* LaBiFe2O6 [R3]: CHGNet 0.3.0 (machine-learned potential) C44 40.94 GPa, Hill-averaged Poisson ratio 0.303, isotropic aggregate VP 4.458 km s⁻¹, isotropic aggregate VS 2.371 km s⁻¹, Debye temperature ΘD from the average sound velocity 338.1 K
* InSbSeTe2 [Cm]: PBE+D3(BJ) volume per atom 29.1 Å³ per atom
* GeSc2Te4 [R-3m]: rVV10 (remark: without LO-TO splitting) highest Γ-point phonon frequency 232 cm-1
* L12 Fe3Ga, ε = +3% along [001], all other strain components zero: DFT (PBEsol) (remark: doubtful) spin polarization ratio near the Fermi energy -44.48 %
* Mg2NiNb2O8 [C2/c]: PBE+U net spin moment 0.15 μ_B/atom
* hcp Mg: TPSS D(E) averaged from about 0.2 eV below to about 0.2 eV above EF 0.416 states/eV per atom
* HfSnSe4, two-dimensional (2D) nanosheet, using the HfSnS4 cell parameters: r2SCAN meta-GGA mean NN distance 2.654 Å, thickness between the outermost atoms 3.252 Å, mean distance between the selenium site and the 3 closest atoms 2.669 Å
* Y2PdInSn4 [P4/mmm]: DFT (PBE) volume per atom 24.1 Å³ per atom
* Co3NiSi8 [C2/m]: r2SCAN meta-GGA length of lattice vector a 12.50 Å, cell length b 3.761 Å, length of lattice vector c 6.513 Å, crystallographic density Dx 5.070 g/cm^3, mean NN distance 2.294 Å, ∠(a, c) of the conventional cell 100.0 deg
* Bi5SbSeTe8, two-dimensional (2D) nanosheet, uniaxial ε = -0.75% along the shortest lattice translation: DFT (PBEsol) in-plane strain perpendicular to the loading direction 0.188 %
* cubic Rb2S, biaxially strained by -1% in the (001) plane: DFT (PBE) crystallographic density Dx 2.878 g/cm^3, mean NN distance 3.363 Å, shortest bond length from Rb to its first coordination sphere 3.363 Å, distance from rubidium to the furthest atom in its first coordination sphere 3.363 Å, strain component in the direction normal to (001) 0.656 %; vs lab value: unstrained Rb2S (C1, Fm-3m): density 2.912 g/cm³
* Ba2PbTi3O9 [P-3m1]: DFT (PBEsol) E_form -2.94 eV atom⁻¹
* Sb4TeSe [P-3m1], +2.25% uniaxial strain along [0001], other dimensions held: DFT (PBEsol) mean NN distance 2.936 Å, shortest bond length from Se to its first coordination sphere 2.918 Å, distance from selenium to the furthest atom in its first coordination sphere 3.200 Å
* Mg2MnSe3 [C2/m], biaxially strained by -1% in the (100) plane: DFT-LDA maximum local spin moment 4.561 Bohr magnetons
* CrFe4 [C2/m], ε_[001] = +1.2%, uniaxial: MACE-MPA-0 (machine-learned potential) strain energy 1.523 meV per atom, longitudinal stress in uniaxial tension (+) or compression (−) 3.420 GPa
* PtNi3Al4 [Pm], ε_[010] = +2%, uniaxial: DFT (PBEsol) volume per atom 12.8 Å³ per atom
* rock-salt YAs, using the YP cell parameters: rev-vdW-DF2 bulk elastic modulus 108 GPa
* Zn2Ga2O5 [P6_3/mmc]: SevenNet-0 (machine-learned potential) E_form -1.66 eV atom⁻¹
* CoNiSn2 [Pmm2]: DFT (PBEsol) D(E) averaged from about 0.2 eV below to about 0.2 eV above EF 0.599 states/eV per atom, average vF 2.958 10⁵ m/s, spin polarization ratio near the Fermi energy -51.35 %, maximum local spin moment 0.482 Bohr magnetons
* ordered ZnS0.5Se0.5 [P3m1], under 2 GPa: DFT (PBE) lowest optical phonon frequency at Γ (imaginary shown as negative) 44.64 cm-1
* ScIrSi3 [I4mm]: RPBE volume per atom 16.8 Å³ per atom
* NbMo2 [I4/mmm]: optB88-vdW D(E) averaged from about 0.2 eV below to about 0.2 eV above EF 0.505 states/eV per atom, average vF 7.503 10⁵ m/s, modulus of rigidity (Hill average) 95.64 GPa, E_VRH 252.5 GPa, C11 409.2 GPa, C12 148.2 GPa
* BiSb5Se2Te7, two-dimensional (2D) nanosheet: DFT (PBEsol) (remark: doubtful) electron affinity (EA) 4.55 eV
* AgScF4 [R-3m], using the NaScF4 cell parameters: r2SCAN meta-GGA electron band mass 0.59 m₀
* ordered Hf0.5Zr0.5C [P4/mmm], ε_[100] = -1.5%, uniaxial: PET-OMAD-S (machine-learned potential) volume per atom 12.4 Å³ per atom
* ordered Ga0.25Al0.75As [Cm]: DFT (PBE) computed Eg^dir 1.107 eV; vs lab value: Ga0.25Al0.75As (alloy, F-43m): smallest direct gap 2.42 eV (300 K, Schottky barrier photoresponse)
* ZrTi2Zn2Sn2 [Fmmm], biaxially strained by -1% in the (010) plane: DFT-LDA (remark: doubtful: the average over energy may be far from the value at the Fermi level itself, and can even change the other way) D(E) averaged from about 0.2 eV below to about 0.2 eV above EF 0.686 states/eV per atom
* GeSb2STe3, two-dimensional (2D) nanosheet, +3% in-plane uniaxial strain perpendicular to the shortest lattice vector: DFT (PBEsol) (remark: doubtful: the gap is so narrow that the bands may be inverted) electron band mass 0.16 m₀
* Ga2NP [P3m1]: DFT (PBE) bulk elastic modulus 101 GPa
* MnFe2 [Fmmm], biaxially strained by +1.6% in the (010) plane: DFT (PBE) length of lattice vector a 2.841 Å, cell length b 3.925 Å, length of lattice vector c 12.26 Å, crystallographic density Dx 8.092 g/cm^3, mean NN distance 2.423 Å, shortest bond length from Fe to its first coordination sphere 2.423 Å
* SiO2 [P3_121]: DFT (PBEsol) computed energy band gap 5.72 eV; vs lab value: band gap 9.0 eV (quartz, approximate)
* Zr6Co8Ni8Ga7 [Fm-3m]: DFT (PBE) maximum local spin moment 0.000 Bohr magnetons